First-principles data

PBE+D3(BJ) predicts that a Cd dopant on an In site (Cd_In) (site 1 of 3) in trigonal In3GaSe2S2 (#156) (under -3% of biaxial strain in the (0001) plane, 1 in 12) (remark: doubtful: the moment doesn't fit the electron count, so bands are partly filled on this k-mesh) has a net spin moment of the cell of 0.555 μB and a largest spin moment on one atom of 0.025 μB.